First-principles data

With GGA-PBEsol, we obtain for the (001) facet of barium antimonide (Ba2Sb) (space group I4/mmm, No. 139) a surface energy γ of 0.35 J/m².
With r2SCAN meta-GGA, we obtain for titanium rhenium silicide (Ti3Re4Si) (space group Im-3m, No. 229) an incompressibility of 256 GPa.
With r2SCAN meta-GGA, we obtain for Re3BC (space group Cmcm, No. 63) a ΔE_f of 0.13 eV atom⁻¹.
With r2SCAN meta-GGA, we obtain for a neutral O vacancy in Gd2Pd2O7 (space group Imma) a change in total supercell magnetisation on introducing a vacancy of 0.00 μB.
With r2SCAN meta-GGA, we obtain for the (10-10) surface of BaBAsO5 (space group P3121) a valence band maximum below the vacuum level of 7.01 eV.
Calculations on sodium copper vanadium oxide (NaCu5V2O12) (space group Pn-3, No. 201) with r2SCAN meta-GGA yield a ΔE_f of -1.37 eV atom⁻¹.
Calculations on the (001) surface of Li2MgPd2 (space group I4/mmm) (sites: 2) with the study of adsorption in the RPA (on RPBE's orbitals and structures) yield a RPA energy of H at the top site relative to its most stable non-top site of -0.24 eV and a RPA energy of atop CO relative to its most stable non-atop site of 0.12 eV.
With r2SCAN+rVV10, we obtain for ordered Hg0.25Zn0.75S (space group P-43m, No. 215) a Wulff-averaged surface energy of 0.60 J/m², a largest {hkl} Wulff area fraction of 86 %, a flatness of the Wulff construction of 1, an elongation of the equilibrium crystal shape of 1, a degree of sphericity of the equilibrium crystal habit of 0.93 and a formation energy at a particle size of 5 nm of -0.664 eV atom⁻¹.
With r2SCAN meta-GGA, we obtain for scandium gallium aluminum oxide (ScGaAl2O6) (space group Pna2_1, No. 33) a crystal density of 4.37 g/cc, an E_compound − E_competing phases of 35 meV per atom and a cohesive energy of 6.22 eV atom⁻¹.
With r2SCAN meta-GGA, we obtain for KAcO (space group P4/nmm) a volume of 44.0 A^3/atom.
With a learned potential, on slabs that it relaxed and DFT didn't, we obtain for CsY3Hf2O9 (space group R-3m) a Wulff-averaged surface energy from slabs optimized by a machine learning interatomic potential without DFT relaxation of 0.78 J/m², a fractional contribution of the dominant facet family to the Wulff surface area, using MLFF-relaxed rather than DFT-relaxed slabs of 51 %, a flatness of the Wulff construction from slabs optimized with a machine-learned interatomic potential and not with DFT of 2.29, an equilibrium crystal shape (ECS) elongation from MLFF-relaxed slabs without DFT relaxation of 1 and a Wulff shape sphericity (MLIP-relaxed slabs, no DFT relaxation) of 0.79.
With r2SCAN meta-GGA, we obtain for Zr2Nb3AlGeSi2 (space group Pnma, No. 62) a crystal density of 6.59 g/cc, an E_compound − E_competing phases of 21 meV per atom, a cohesive energy of 6.05 eV atom⁻¹ and a density of states at the Fermi level of 0.26 per eV per atom.